We ran PW91 on cubic Se3W (Pm-3m) (remark: doubtful) and found that its mean Fermi velocity is 5.426 10⁵ m/s.